A surface Mo atom (bonded to 10 Mo, and to Cl of the adsorbate; 0.1 Å above the adsorbate-free surface's top heavy atom; one of 2 alike) beside intact adsorbed Si(nPr)Cl3 on bare Mo(110) (coverage 0.89 per nm²) was studied in r2SCAN on r2SCAN+rVV10 geometries (remark: at best metastable, as a reacted form is lower), where its ground-state Bader charge of Mo equals 0.05 e and its q_Bader(Mo) with the core hole (hole charge included) equals -0.38 e. Mo single atom on free-standing 1L 1T-PtSe₂ with one V_Pt (landing site for approach from below) was studied in r2SCAN+rVV10, where its net Bader charge of Mo equals 1.20 e, its Mo magnetic moment (Hirshfeld) equals 1.53 μ_B, its net spin moment equals 2 μ_B and its minimum Mo–Se separation equals 2.50 Å. A Mo atom (bonded to 6 F, and to O of the surface) of intact adsorbed MoF6 on O-precovered Ru(0001) (0.25 ML, hcp sites, 2×2) (θ = 0.99 nm⁻²) was studied in r2SCAN on r2SCAN+rVV10 geometries (remark: partly dissociated, with a bond stretched by over 18%), where its ground-state Bader charge of Mo equals 2.70 e, its q_Bader(Mo) with the core hole (hole charge included) equals 2.27 e and its screening electrons gained by the adsorbate with the core hole (Bader count, which overstates charge transfer) equals 1.22. Within r2SCAN, an extra Mo atom in amorphous Ti42Si8N50 (relaxed from the largest voids, mean over sites) (remark: a learned potential made the glass) is found to have a Bader partial charge of molybdenum at rest, not at the saddle point of 0.82 e, a Bader volume of Mo at its equilibrium site of 15.8 Å³, an on-site magnetic moment of molybdenum in its relaxed configuration of 0.0 μ_B and a d_min(Mo–X) at rest, X = any neighbouring atom of 2.06 Å.